- OH-terminated α-cristobalite SiO2(101) with 4.9 single Si-OH groups per nm², band of the bend of OH bonded to Si (the higher in wavenumber of 2 such; one mode per cell) at the reacting site after the step O-Ru(C5H5)* + H2O + H2O → O-Ru(OH)* + CpH + H2O (earlier: RuCp2 binds at O-H and loses Cp as CpH), simulation cell of 1.6 nm²: r²SCAN+rVV10 (remark: such values missed their lab check in r2SCAN+rVV10; the product may have lower forms) harmonic wavenumber 1087 cm⁻¹, ν̃_harm with H replaced by ²H 812 cm⁻¹